Compound; Case; Method; Remark; Result
amorphous InGaZnO4; "In atom (bonded to 6 O; 2.65 Å from the defect) at interstitial H (charge +1; as a hydroxyl; nearest metals In at 2.4 Å, In at 2.7 Å, Zn at 2.8 Å, Ga at 2.8 Å and In at 2.9 Å)"; LAK on r2SCAN geometries; "such values missed their lab check, which had only other elements; a learned potential made the glass"; ¹¹⁵In quadrupole coupling C_Q (eQV_zz/h) 146 MHz
amorphous In-Ga-Zn-O (In:Ga:Zn = 3:1:1); In atom (bonded to 6 O at 2.03 to 2.29 Å), melt-quench model no. 2, without defects; DFT-r2SCAN; "such values missed their lab check, which had only other elements; a learned potential made the glass"; "¹¹⁵In quadrupole coupling C_Q (eQV_zz/h) 193 MHz; EFG asymmetry parameter η 0.28"
amorphous ternary oxide containing indium and zinc in a mole ratio of 2 to 1; "In atom (neighbours O at 2.04, 2.18, 2.24 and 2.30 Å; H at 1.81 Å; nearest metal In at 3.31 Å; 1.81 Å from the defect) at an O vacancy holding one H (charge +1; as H on metal; the missing O was bonded to 3 In; nearest metals In at 1.8 Å, In at 2.1 Å, In at 3.5 Å, In at 3.6 Å and In at 3.6 Å)"; HSE06 on r2SCAN geometries; "such values missed their lab check, which had only other elements; a learned potential made the glass; includes a lasting rearrangement of the glass"; "¹¹⁵In quadrupole coupling C_Q (eQV_zz/h) -304 MHz; EFG asymmetry parameter η 0.22"
In2O3 with an amorphous structure; In atom (bonded to 5 O at 2.03 to 2.29 Å), melt-quench model no. 3, without defects; r2SCAN with semicore states; "such values missed their lab check, which had only other elements; a learned potential made the glass"; ¹¹⁵In quadrupole coupling C_Q (eQV_zz/h) 218 MHz
amorphous In-Ga-Zn-O (In:Ga:Zn = 4:2:3); "In atom (bonded to 7 O; 3.69 Å from the defect) at an O vacancy holding one H (charge +1; as H on metal; the missing O was bonded to 2 In and 2 Zn; nearest metals Zn at 1.8 Å, Zn at 1.9 Å, In at 2.0 Å, In at 2.6 Å and In at 3.7 Å)"; HSE06 on r2SCAN geometries; "such values missed their lab check, which had only other elements; a learned potential made the glass"; ¹¹⁵In quadrupole coupling C_Q (eQV_zz/h) -148 MHz
amorphous In-Ga-Zn-O (In:Ga:Zn = 2:1:2); "In atom (bonded to 6 O; 3.54 Å from the defect) at an O vacancy holding two H (charge 0; as two H on metals; the missing O was bonded to 2 In, 1 Ga and 1 Zn; nearest metals Zn at 1.9 Å, In at 2.2 Å, Ga at 2.3 Å, In at 2.6 Å and Zn at 3.1 Å)"; HSE06 on r2SCAN geometries; "such values missed their lab check, which had only other elements; a learned potential made the glass; includes a lasting rearrangement of the glass"; ¹¹⁵In quadrupole coupling C_Q (eQV_zz/h) 118 MHz
amorphous In-Ga-Zn-O (In:Ga:Zn = 3:1:2); In atom (bonded to 5 O at 2.06 to 2.17 Å), melt-quench model no. 6, without defects; LAK on r2SCAN geometries; "such values missed their lab check, which had only other elements; a learned potential made the glass"; ¹¹⁵In quadrupole coupling C_Q (eQV_zz/h) 113 MHz
amorphous In-Zn oxide (In:Zn = 1:1); "In atom (bonded to 5 O; 2.85 Å from the defect) at interstitial H (charge +1; as a hydroxyl; nearest metals Zn at 2.3 Å, Zn at 2.5 Å, In at 2.7 Å, Zn at 2.7 Å and In at 2.9 Å)"; LAK on r2SCAN geometries; "such values missed their lab check, which had only other elements; a learned potential made the glass; includes a lasting rearrangement of the glass"; ¹¹⁵In quadrupole coupling C_Q (eQV_zz/h) -230 MHz
amorphous In-Ga-Zn-O (In:Ga:Zn = 2:2:1); "In atom (bonded to 5 O; 3.48 Å from the defect) at interstitial H (charge -1; as H on metal; nearest metals Ga at 1.8 Å, In at 2.0 Å, In at 2.7 Å, In at 3.0 Å and Ga at 3.0 Å)"; HSE06 on r2SCAN geometries; "such values missed their lab check, which had only other elements; a learned potential made the glass; usually not the lowest form at this charge"; ¹¹⁵In quadrupole coupling C_Q (eQV_zz/h) 133 MHz
amorphous In-Ga-Zn-O (In:Ga:Zn = 2:3:1); "In atom (bonded to 5 O; 3.34 Å from the defect) at an O vacancy holding one H (charge +1; as H on metal; the missing O was bonded to 2 In and 1 Ga; nearest metals Ga at 1.7 Å, In at 2.1 Å, In at 3.3 Å, In at 3.5 Å and Ga at 3.6 Å)"; LAK on r2SCAN geometries; "such values missed their lab check, which had only other elements; a learned potential made the glass"; ¹¹⁵In quadrupole coupling C_Q (eQV_zz/h) 340 MHz
amorphous In-Ga-Zn-O (In:Ga:Zn = 4:1:1); "In atom (bonded to 5 O and 1 H; to 6 O without the defect; 2.29 Å from the defect) at an O vacancy holding two H (charge +2; as one H on metal and a hydroxyl; the missing O was bonded to 2 In, 1 Ga and 1 Zn; nearest metals In at 1.6 Å, Ga at 2.4 Å, In at 2.5 Å, Zn at 2.8 Å and In at 3.7 Å)"; HSE06 on r2SCAN geometries; "such values missed their lab check, which had only other elements; a learned potential made the glass"; ¹¹⁵In quadrupole coupling C_Q (eQV_zz/h) 211 MHz
amorphous In-Ga-Zn oxide (In:Ga:Zn = 5:1:6); "In atom (bonded to 6 O; to 5 O without the defect; 2.49 Å from the defect) at interstitial H (charge -1; as a hydroxyl; nearest metals In at 2.5 Å, In at 2.6 Å, Zn at 2.6 Å, Zn at 2.7 Å and In at 2.9 Å)"; LAK on r2SCAN geometries; "such values missed their lab check, which had only other elements; a learned potential made the glass; it may ionize in a larger cell; metals trap two of the electrons, and in HSE06 such forms are almost never as stable as charge +1; includes a lasting rearrangement of the glass"; ¹¹⁵In quadrupole coupling C_Q (eQV_zz/h) 152 MHz